Calculated properties

SnSiO₄ (space group P4̄2₁m), neutral Sn vacancy defect, 24-atom supercell, referenced to the pure elements by r²SCAN (remark: doubtful) -> energy of formation 10.60 eV